Calculated properties

Ga2Mn5Si(100) slab (space group I4/mmm, no. 139) | r²SCAN | WF: 4.51 eV